| crystal | case | functional | remark | ΔΔE_TS (covered − clean, each vs. gas phase) [eV] |
|---|---|---|---|---|
| reaction Al(CH3)* → Al* + CH3* on Al-terminated Al3Ta(110) precovered with 9.3 C per nm² | 1.4 nm² cell | rev-vdW-DF2 | this method missed its lab check on clean surfaces' barriers; the layer has a lower arrangement that the search missed; the surface itself rearranges; counts from the reactant's rearranged layer; the top may be too high, as its layer is in a higher form than the reactant's; the search may have missed a lower arrangement of the layer; may include a further rebuilding of the surface; it binds differently on the clean surface | -1.34 |
| elementary step HCOOH* → COOH* + H* on the Rh(111) surface precovered by 2.5 Me-amd nm⁻² | 1.57 nm² cell, Me-amd: N,N'-dimethylacetamidinate | rev-vdW-DF2 | this method missed its lab check on clean surfaces' barriers; the barrier may be too high, as the path starts above the reactants' lowest state; the clean surface's value is doubtful; the clean surface's cell may differ in width | -0.20 |